First-principles data

Calculations on PdSr₃Ba (space group Pm-3m) with mBEEF yield a mean atomic volume of 47.9 Å³ per atom. With PBEsol, we obtain for Cu₄W (space group I4/mmm) a mean atomic volume of 12.3 Å³ per atom. Calculations on InGa6P5As2 (space group R3m) with HSE06 yield a calculated minimum direct band gap of 1.234 eV. Calculations on Sr2Au3Ge (space group R-3m) with HSEsol yield a minimum optical phonon frequency ω_min at the Γ point (imaginary modes negative) of 39.58 cm⁻¹. Calculations on PbB₂Se₂S₂ (space group C2) with PBEsol yield a mean atomic volume of 20.1 Å³ per atom. With HSE06, we obtain for Zn₃PbSSe₃ (space group P3m1) a calculated energy band gap of 1.36 eV. With rVV10, we obtain for WReS₃Se (space group P3m1) a minimum optical phonon frequency ω_min at the Γ point (imaginary modes negative) of 21.51 cm⁻¹. Calculations on ScAgGa (space group P-6m2) with HISS yield a mean atomic volume of 18.6 Å³ per atom. With r2SCAN+rVV10, we obtain for RuTi₂ (space group Cmcm) a mean atomic volume of 15.1 Å³ per atom. With PBEsol, we obtain for Mg2NiAg3 (space group R-3m) (remark: without LO-TO splitting) a highest optical phonon frequency at Γ of 287 cm⁻¹. With sX-LDA, we obtain for Cd₂I₃Cl₃ (space group C2) a calculated energy band gap of 2.92 eV. Calculations on SrLiP (space group P-6m2) with r²SCAN yield a lattice parameter a of 4.282 Å, a c-axis lattice parameter of 4.250 Å, a mass density of 3.089 g cm⁻³ and an average nearest-neighbour interatomic distance of 2.735 Å. With PET-OMat-S+D3(BJ) (machine-learned potential), we obtain for Mg2Hg2SSe3 (space group P3m1) (remark: without LO-TO splitting) a highest optical phonon frequency at Γ of 350 cm⁻¹. With PBEsol, we obtain for CoTiCrSi (space group F-43m) (on the lattice of CrMnCoSi) a net magnetization of 0.25 μ_B/atom. Calculations on GaInSc₄N₆ (space group P2/m) with PBEsol (remark: doubtful) yield an effective mass of electrons of 0.43 m₀. With r²SCAN, we obtain for Al₂Nb₂Ti (space group P4/mbm) (on the lattice of TiMo2Al2) an average nearest-neighbour interatomic distance of 2.521 Å and a mean distance d_avg of the 6 nearest atoms from the Nb site of 2.625 Å. Calculations on Y₆C₃Se₂S (space group C2/m) (at 3 GPa) with PBEsol yield a mean atomic volume of 18.6 Å³ per atom. With PET-OMat-S (machine-learned potential), we obtain for SnMnCa (space group P4/nmm) a ΔEf of -0.28 eV per atom. With RPA@r2SCAN, we obtain for CuRhMo (space group Imm2) (remark: doubtful: it includes the strain energy of another functional's geometry) a ΔEf of -0.03 eV per atom. Calculations on TiRb₂Cl₄Br₂ (space group I4/m) (on the lattice of Rb2ZrCl4Br2) with PBEsol (remark: without LO-TO splitting) yield a highest optical phonon frequency at Γ of 331 cm⁻¹. Calculations on Na2ZnSnSe3S (space group Cm) with r²SCAN yield a max. Γ phonon freq. (computed cell) of 319.6 cm⁻¹ and a Na₂ZnSnS₄–Na₂ZnSnSe₄ mixing energy (I-42m endmembers as reference) of 2.018 meV/atom. With LDA, we obtain for AlGa₂PSb₂ (space group Imm2) (on the lattice of Ga2AlPAs2) a calculated minimum direct band gap of 0.282 eV. With LDA (VWN), we obtain for TaCo2Ni (space group P4/mmm) a DOS within ~0.2 eV of EF of 0.829 states/eV per atom, a mean Fermi velocity ⟨vF⟩ of 2.119 10⁵ m/s, a spin polarization near the Fermi level of -32.01 % and a largest single-site spin moment (m_max) of 0.314 Bohr magnetons. Calculations on CGe₂Si₂ (space group Imm2) with r²SCAN (remark: without LO-TO splitting) yield a highest optical phonon frequency at Γ of 608 cm⁻¹.